{"formula": "tetragonal TaAs(103) deposited on eulytite-type Bi4Ge3O12(110)", "xc": "r2SCAN+rVV10", "remark": "this method failed a lab check: work of separation", "separation work [J/m2]": 0.93}